Calculated properties

| Formula | Space group | System | Functional | dNN(O) at the dislocation core, q = +2 [Å] | Löwdin charge on O at the dislocation core in charge state +2 [e] | Lowest-energy site to core center distance (q = +2) [Å] | Percentage excess in Voronoi volume, in the pristine core, at its preferred site in charge state +2 [%] |
|---|---|---|---|---|---|---|---|
| SiC | F-43m | interstitial O at the C core of the 90° Shockley partial, Burgers vector 1/6⟨112⟩, line along ⟨110⟩, glide plane (111), core structure: glide set, with the double-period reconstruction, one defect per 12.3 Å of line | DFT (r2SCAN) | 1.74 | -0.72 | 2.8 | 0.6 |